Calculated properties

amorphous 1:2:1 indium-gallium-zinc oxide, O atom (bonded to 1 In, 1 Ga and 2 Zn; 2.86 Å from the defect) at an O vacancy holding one H (charge +1; as H on metal; the missing O was bonded to 3 Ga; nearest metals Ga at 1.9 Å, Ga at 2.3 Å, Ga at 2.3 Å, Zn at 2.5 Å and Ga at 3.4 Å) by r2SCAN meta-GGA (remark: not checked against measurements; a learned potential made the glass; without the cell's charged background, about 0.2 eV higher per unit of positive charge; with the core hole its sign may differ) → ΔE_B(O 1s, initial state) with respect to the pristine-film O average 0.32 eV, initial-state O 1s core-level binding energy shift relative to the same atom in the defect-free structure 0.20 eV
amorphous In-Ga oxide (In:Ga = 3:1), O atom (bonded to 3 In and 1 Ga; 2.89 Å from the defect) at an O vacancy holding one H (charge +1; as H on metal; the missing O was bonded to 2 In and 2 Ga; nearest metals Ga at 2.0 Å, In at 2.1 Å, Ga at 2.3 Å, In at 2.7 Å and Ga at 3.3 Å) by r2SCAN meta-GGA (remark: not checked against measurements; a learned potential made the glass; without the cell's charged background, about 0.2 eV higher per unit of positive charge; with the core hole its sign may differ) → ΔE_B(O 1s, initial state) with respect to the pristine-film O average -0.24 eV, initial-state O 1s core-level binding energy shift relative to the same atom in the defect-free structure 0.10 eV
amorphous 4:1:1 indium-gallium-zinc oxide, O atom (of a hydroxyl; neighbours In at 2.13 Å (which has 5 O), In at 2.25 Å (6 O), In at 2.53 Å (6 O); H at 0.978 Å; 0.98 Å from the defect) at interstitial H (charge +1; as a hydroxyl; nearest metals In at 2.4 Å, In at 2.6 Å, In at 2.7 Å, Zn at 2.7 Å and In at 3.1 Å) by r2SCAN meta-GGA (remark: not checked against measurements; a learned potential made the glass; without the cell's charged background, about 0.2 eV higher per unit of positive charge; with the core hole its sign may differ) → ΔE_B(O 1s, initial state) with respect to the pristine-film O average 1.16 eV, initial-state O 1s core-level binding energy shift relative to the same atom in the defect-free structure 1.63 eV
Ga2O3 with an amorphous structure, O atom (bonded to 4 Ga; 3.82 Å from the defect) at interstitial H (charge -1; as a hydroxyl; nearest metals Ga at 2.3 Å, Ga at 2.5 Å, Ga at 2.6 Å, Ga at 2.9 Å and Ga at 3.2 Å) by r2SCAN meta-GGA (remark: not checked against measurements; a learned potential made the glass; metals trap two of the electrons, and in HSE06 such forms are almost never as stable as charge +1; includes a lasting rearrangement of the glass; without the cell's charged background, about 0.2 eV higher per unit of positive charge; with the core hole its sign may differ) → ΔE_B(O 1s, initial state) with respect to the pristine-film O average 0.40 eV, initial-state O 1s core-level binding energy shift relative to the same atom in the defect-free structure -0.01 eV
amorphous InGaZnO4 cooled from the melt at 3 K/ps, O atom (bonded to 1 Ga and 3 Zn; 3.06 Å from the defect) at an O vacancy (charge 0; the missing O was bonded to 2 In and 1 Zn; nearest metals Zn at 1.6 Å, In at 1.9 Å, In at 1.9 Å, Ga at 3.3 Å and Zn at 3.6 Å) by r2SCAN meta-GGA (remark: not checked against measurements; a learned potential made the glass; with the core hole its sign may differ) → ΔE_B(O 1s, initial state) with respect to the pristine-film O average 0.30 eV, initial-state O 1s core-level binding energy shift relative to the same atom in the defect-free structure 0.10 eV
indium zinc oxide (amorphous, 1 In per 2 Zn), O atom (bonded to 3 In; to 3 In and 1 Zn without the defect; 2.07 Å from the defect) at an O vacancy (charge +2; the missing O was bonded to 4 In; nearest metals In at 2.4 Å, In at 2.4 Å, In at 2.5 Å, In at 2.7 Å and Zn at 3.0 Å) by r2SCAN meta-GGA (remark: not checked against measurements; a learned potential made the glass; the structure isn't a minimum in HSE06; without the cell's charged background, about 0.2 eV higher per unit of positive charge; with the core hole its sign may differ) → ΔE_B(O 1s, initial state) with respect to the pristine-film O average -0.02 eV, initial-state O 1s core-level binding energy shift relative to the same atom in the defect-free structure 0.18 eV
indium zinc oxide (amorphous, 1 In per 1 Zn), O atom (bonded to 3 In and 1 Zn; 3.78 Å from the defect) at an O vacancy holding one H (charge +1; as H on metal; the missing O was bonded to 1 In and 3 Zn; nearest metals Zn at 1.9 Å, In at 1.9 Å, Zn at 2.1 Å, Zn at 2.6 Å and Zn at 3.3 Å) by r2SCAN meta-GGA (remark: not checked against measurements; a learned potential made the glass; without the cell's charged background, about 0.2 eV higher per unit of positive charge; with the core hole its sign may differ) → ΔE_B(O 1s, initial state) with respect to the pristine-film O average -0.48 eV, initial-state O 1s core-level binding energy shift relative to the same atom in the defect-free structure 0.01 eV
amorphous In-Ga-Zn oxide (In:Ga:Zn = 4:2:3), O atom (bonded to 2 In and 1 Ga; 3.27 Å from the defect) at an O vacancy (charge +2; the missing O was bonded to 2 In and 1 Ga; nearest metals In at 2.3 Å, In at 2.3 Å, Ga at 2.4 Å, Zn at 2.6 Å and Zn at 3.4 Å) by r2SCAN meta-GGA (remark: not checked against measurements; a learned potential made the glass; without the cell's charged background, about 0.2 eV higher per unit of positive charge; with the core hole its sign may differ) → ΔE_B(O 1s, initial state) with respect to the pristine-film O average 0.03 eV, initial-state O 1s core-level binding energy shift relative to the same atom in the defect-free structure 0.38 eV
amorphous Ga-Zn oxide (Ga:Zn = 2:1), O atom (bonded to 2 Ga and 1 Zn; 4.00 Å from the defect) at interstitial H (charge -1; as a hydroxyl; nearest metals Zn at 2.4 Å, Zn at 2.5 Å, Zn at 2.6 Å, Zn at 2.8 Å and Ga at 2.8 Å) by r2SCAN meta-GGA (remark: not checked against measurements; a learned potential made the glass; metals trap two of the electrons, and in HSE06 such forms are almost never as stable as charge +1; includes a lasting rearrangement of the glass; without the cell's charged background, about 0.2 eV higher per unit of positive charge; with the core hole its sign may differ) → ΔE_B(O 1s, initial state) with respect to the pristine-film O average -0.26 eV, initial-state O 1s core-level binding energy shift relative to the same atom in the defect-free structure 0.21 eV
amorphous In-Ga-Zn oxide (In:Ga:Zn = 5:1:3), O atom (bonded to 2 In and 2 Zn; 3.85 Å from the defect) at interstitial H (charge +1; as a hydroxyl; nearest metals Zn at 2.2 Å, Ga at 2.4 Å, In at 2.5 Å, In at 2.8 Å and In at 2.9 Å) by r2SCAN meta-GGA (remark: not checked against measurements; a learned potential made the glass; without the cell's charged background, about 0.2 eV higher per unit of positive charge; with the core hole its sign may differ) → ΔE_B(O 1s, initial state) with respect to the pristine-film O average -0.05 eV, initial-state O 1s core-level binding energy shift relative to the same atom in the defect-free structure -0.05 eV
gallium zinc oxide (amorphous, 1 Ga per 5 Zn), O atom (bonded to 1 Ga and 2 Zn; 2.75 Å from the defect) at interstitial H (charge -1; as a hydroxyl; nearest metals Zn at 2.4 Å, Zn at 2.4 Å, Zn at 2.6 Å, Zn at 2.6 Å and Zn at 3.3 Å) by r2SCAN meta-GGA (remark: not checked against measurements; a learned potential made the glass; it may ionize in a larger cell; metals trap two of the electrons, and in HSE06 such forms are almost never as stable as charge +1; includes a lasting rearrangement of the glass; without the cell's charged background, about 0.2 eV higher per unit of positive charge; with the core hole its sign may differ) → ΔE_B(O 1s, initial state) with respect to the pristine-film O average -0.42 eV, initial-state O 1s core-level binding energy shift relative to the same atom in the defect-free structure -0.38 eV
gallium zinc oxide (amorphous, 1 Ga per 2 Zn), O atom (bonded to 2 Ga and 1 Zn; 3.35 Å from the defect) at interstitial H (charge -1; as H on metal; nearest metals Zn at 1.7 Å, Zn at 1.7 Å, Zn at 2.6 Å, Ga at 2.6 Å and Zn at 3.4 Å) by r2SCAN meta-GGA (remark: not checked against measurements; a learned potential made the glass; usually not the lowest form at this charge; without the cell's charged background, about 0.2 eV higher per unit of positive charge; with the core hole its sign may differ) → ΔE_B(O 1s, initial state) with respect to the pristine-film O average 0.31 eV, initial-state O 1s core-level binding energy shift relative to the same atom in the defect-free structure -0.07 eV
amorphous 10:1:1 indium-gallium-zinc oxide, O atom (bonded to 3 In and 1 Zn; 3.20 Å from the defect) at interstitial H (charge -1; as a hydroxyl; nearest metals In at 2.6 Å, Zn at 2.6 Å, In at 2.7 Å, In at 2.8 Å and Zn at 2.9 Å) by r2SCAN meta-GGA (remark: not checked against measurements; a learned potential made the glass; it may ionize in a larger cell; metals trap two of the electrons, and in HSE06 such forms are almost never as stable as charge +1; without the cell's charged background, about 0.2 eV higher per unit of positive charge; with the core hole its sign may differ) → ΔE_B(O 1s, initial state) with respect to the pristine-film O average 0.32 eV, initial-state O 1s core-level binding energy shift relative to the same atom in the defect-free structure -0.06 eV
amorphous 1:3:6 indium-gallium-zinc oxide, O atom (bonded to 1 Ga and 3 Zn; 3.74 Å from the defect) at interstitial H (charge +1; as a hydroxyl; nearest metals Ga at 2.3 Å, Zn at 2.5 Å, In at 2.6 Å, In at 2.9 Å and Ga at 2.9 Å) by r2SCAN meta-GGA (remark: not checked against measurements; a learned potential made the glass; without the cell's charged background, about 0.2 eV higher per unit of positive charge; with the core hole its sign may differ) → ΔE_B(O 1s, initial state) with respect to the pristine-film O average 0.13 eV, initial-state O 1s core-level binding energy shift relative to the same atom in the defect-free structure -0.10 eV
amorphous In-Ga-Zn oxide (In:Ga:Zn = 1:1:2), O atom (bonded to 1 Ga and 2 Zn; 3.37 Å from the defect) at an O vacancy (charge 0; the missing O was bonded to 2 Ga and 1 Zn; nearest metals Ga at 1.5 Å, Ga at 1.8 Å, Ga at 3.2 Å, Zn at 3.3 Å and Zn at 3.4 Å) by r2SCAN meta-GGA (remark: not checked against measurements; a learned potential made the glass; includes a lasting rearrangement of the glass; with the core hole its sign may differ) → ΔE_B(O 1s, initial state) with respect to the pristine-film O average -0.62 eV, initial-state O 1s core-level binding energy shift relative to the same atom in the defect-free structure -0.12 eV
amorphous In-Ga-Zn oxide (In:Ga:Zn = 1:1:4), O atom (bonded to 1 In and 3 Zn; 3.52 Å from the defect) at an O vacancy (charge +2; the missing O was bonded to 1 In and 3 Zn; nearest metals In at 2.0 Å, Zn at 2.4 Å, Zn at 2.4 Å, Zn at 2.5 Å and Zn at 3.1 Å) by r2SCAN meta-GGA (remark: not checked against measurements; a learned potential made the glass; without the cell's charged background, about 0.2 eV higher per unit of positive charge; with the core hole its sign may differ) → ΔE_B(O 1s, initial state) with respect to the pristine-film O average 1.13 eV, initial-state O 1s core-level binding energy shift relative to the same atom in the defect-free structure 0.57 eV
amorphous 5:1:6 indium-gallium-zinc oxide, O atom (bonded to 3 In and 1 Zn; 3.34 Å from the defect) at an O vacancy holding one H (charge +1; as H on metal; the missing O was bonded to 1 In, 1 Ga and 1 Zn; nearest metals Zn at 1.8 Å, Ga at 2.0 Å, In at 2.7 Å, Zn at 3.3 Å and Zn at 3.4 Å) by r2SCAN meta-GGA (remark: not checked against measurements; a learned potential made the glass; without the cell's charged background, about 0.2 eV higher per unit of positive charge; with the core hole its sign may differ) → ΔE_B(O 1s, initial state) with respect to the pristine-film O average 0.05 eV, initial-state O 1s core-level binding energy shift relative to the same atom in the defect-free structure -0.03 eV
amorphous 3:1:1 indium-gallium-zinc oxide, O atom (bonded to 4 In; 3.99 Å from the defect) at interstitial H (charge +1; as a hydroxyl; nearest metals In at 2.5 Å, In at 2.8 Å, In at 2.9 Å, In at 3.1 Å and In at 3.1 Å) by r2SCAN meta-GGA (remark: not checked against measurements; a learned potential made the glass; without the cell's charged background, about 0.2 eV higher per unit of positive charge; with the core hole its sign may differ) → ΔE_B(O 1s, initial state) with respect to the pristine-film O average 0.07 eV, initial-state O 1s core-level binding energy shift relative to the same atom in the defect-free structure 0.04 eV
indium zinc oxide (amorphous, 1 In per 3 Zn), O atom (bonded to 1 In and 3 Zn; 3.24 Å from the defect) at an O vacancy holding one H (charge +1; as H on metal; the missing O was bonded to 2 In and 2 Zn; nearest metals Zn at 1.8 Å, Zn at 2.3 Å, In at 2.5 Å, In at 2.6 Å and Zn at 2.8 Å) by r2SCAN meta-GGA (remark: not checked against measurements; a learned potential made the glass; without the cell's charged background, about 0.2 eV higher per unit of positive charge; with the core hole its sign may differ) → ΔE_B(O 1s, initial state) with respect to the pristine-film O average 0.05 eV, initial-state O 1s core-level binding energy shift relative to the same atom in the defect-free structure -0.07 eV
amorphous 2:1:2 indium-gallium-zinc oxide, O atom (neighbours Ga at 1.85 Å (which has 4 O), Zn at 1.99 Å (5 O), In at 2.19 Å (6 O)), no defects, quench #3 by r2SCAN meta-GGA (remark: not checked against measurements; a learned potential made the glass) → ΔE_B(O 1s, initial state) with respect to the pristine-film O average -0.52 eV
amorphous 2:3:1 indium-gallium-zinc oxide, O atom (bonded to 1 In, 1 Ga and 1 Zn; 3.52 Å from the defect) at an O vacancy holding one H (charge +1; as H on metal; the missing O was bonded to 2 In and 1 Ga; nearest metals Ga at 1.7 Å, In at 2.1 Å, In at 3.3 Å, In at 3.5 Å and Ga at 3.6 Å) by r2SCAN meta-GGA (remark: not checked against measurements; a learned potential made the glass; without the cell's charged background, about 0.2 eV higher per unit of positive charge; with the core hole its sign may differ) → ΔE_B(O 1s, initial state) with respect to the pristine-film O average -0.27 eV, initial-state O 1s core-level binding energy shift relative to the same atom in the defect-free structure -0.01 eV
amorphous 2:1:1 indium-gallium-zinc oxide, O atom (bonded to 3 In and 1 Ga; 3.36 Å from the defect) at an O vacancy (charge 0; the missing O was bonded to 3 In and 1 Zn; nearest metals Zn at 1.8 Å, In at 1.9 Å, In at 2.1 Å, In at 2.2 Å and In at 3.6 Å) by r2SCAN meta-GGA (remark: not checked against measurements; a learned potential made the glass; includes a lasting rearrangement of the glass; with the core hole its sign may differ) → ΔE_B(O 1s, initial state) with respect to the pristine-film O average 0.29 eV, initial-state O 1s core-level binding energy shift relative to the same atom in the defect-free structure 0.08 eV
amorphous 1:3:2 indium-gallium-zinc oxide, O atom (bonded to 1 In and 2 Ga; 3.38 Å from the defect) at an O vacancy (charge +2; the missing O was bonded to 2 In, 1 Ga and 1 Zn; nearest metals Ga at 2.1 Å, In at 2.3 Å, Zn at 2.5 Å, In at 2.7 Å and Ga at 3.6 Å) by r2SCAN meta-GGA (remark: not checked against measurements; a learned potential made the glass; includes a lasting rearrangement of the glass; without the cell's charged background, about 0.2 eV higher per unit of positive charge; with the core hole its sign may differ) → ΔE_B(O 1s, initial state) with respect to the pristine-film O average -0.25 eV, initial-state O 1s core-level binding energy shift relative to the same atom in the defect-free structure 0.08 eV
indium gallium oxide (amorphous, 1 In per 5 Ga), O atom (bonded to 3 Ga; 3.48 Å from the defect) at interstitial H (charge -1; as a hydroxyl; nearest metals Ga at 2.3 Å, Ga at 2.4 Å, In at 2.6 Å, Ga at 2.8 Å and Ga at 3.0 Å) by r2SCAN meta-GGA (remark: not checked against measurements; a learned potential made the glass; metals trap two of the electrons, and in HSE06 such forms are almost never as stable as charge +1; without the cell's charged background, about 0.2 eV higher per unit of positive charge; with the core hole its sign may differ) → ΔE_B(O 1s, initial state) with respect to the pristine-film O average 0.16 eV, initial-state O 1s core-level binding energy shift relative to the same atom in the defect-free structure -0.18 eV
In2O3 with an amorphous structure, O atom (bonded to 3 In; 3.47 Å from the defect) at interstitial H (charge -1; as a hydroxyl; nearest metals In at 2.6 Å, In at 2.7 Å, In at 2.7 Å, In at 2.8 Å and In at 2.9 Å) by r2SCAN meta-GGA (remark: not checked against measurements; a learned potential made the glass; it may ionize in a larger cell; metals trap two of the electrons, and in HSE06 such forms are almost never as stable as charge +1; without the cell's charged background, about 0.2 eV higher per unit of positive charge; with the core hole its sign may differ) → ΔE_B(O 1s, initial state) with respect to the pristine-film O average -0.69 eV, initial-state O 1s core-level binding energy shift relative to the same atom in the defect-free structure 0.07 eV
amorphous In-Ga oxide (In:Ga = 2:1), O atom (bonded to 2 In and 2 Ga; 2.82 Å from the defect) at an O vacancy holding two H (charge 0; as two H on metals; the missing O was bonded to 3 In and 1 Ga; nearest metals Ga at 1.9 Å, In at 2.2 Å, In at 2.3 Å, In at 2.5 Å and In at 3.4 Å) by r2SCAN meta-GGA (remark: not checked against measurements; a learned potential made the glass; with the core hole its sign may differ) → ΔE_B(O 1s, initial state) with respect to the pristine-film O average 0.39 eV, initial-state O 1s core-level binding energy shift relative to the same atom in the defect-free structure -0.02 eV
amorphous 3:1:2 indium-gallium-zinc oxide, O atom (bonded to 1 In, 1 Ga and 1 Zn; 3.18 Å from the defect) at an O vacancy (charge 0; the missing O was bonded to 1 In, 1 Ga and 2 Zn; nearest metals Ga at 1.7 Å, Zn at 1.8 Å, Zn at 1.9 Å, In at 2.6 Å and Ga at 3.3 Å) by r2SCAN meta-GGA (remark: not checked against measurements; a learned potential made the glass; with the core hole its sign may differ) → ΔE_B(O 1s, initial state) with respect to the pristine-film O average 0.03 eV, initial-state O 1s core-level binding energy shift relative to the same atom in the defect-free structure -0.12 eV
indium gallium oxide (amorphous, 1 In per 2 Ga), O atom (bonded to 2 In and 1 Ga; 2.50 Å from the defect) at interstitial H (charge -1; as H on metal; nearest metals In at 1.8 Å, Ga at 1.9 Å, Ga at 3.2 Å, In at 3.3 Å and Ga at 3.7 Å) by r2SCAN meta-GGA (remark: not checked against measurements; a learned potential made the glass; usually not the lowest form at this charge; without the cell's charged background, about 0.2 eV higher per unit of positive charge; with the core hole its sign may differ) → ΔE_B(O 1s, initial state) with respect to the pristine-film O average -0.12 eV, initial-state O 1s core-level binding energy shift relative to the same atom in the defect-free structure -0.21 eV
amorphous 1:4:1 indium-gallium-zinc oxide, O atom (bonded to 3 Ga; 1.72 Å from the defect) at interstitial H (charge -1; as a hydroxyl; nearest metals Ga at 2.4 Å, Ga at 2.4 Å, Ga at 2.4 Å, Ga at 2.5 Å and Ga at 2.8 Å) by r2SCAN meta-GGA (remark: not checked against measurements; a learned potential made the glass; it may ionize in a larger cell; metals trap two of the electrons, and in HSE06 such forms are almost never as stable as charge +1; without the cell's charged background, about 0.2 eV higher per unit of positive charge; with the core hole its sign may differ) → ΔE_B(O 1s, initial state) with respect to the pristine-film O average 0.15 eV, initial-state O 1s core-level binding energy shift relative to the same atom in the defect-free structure 0.00 eV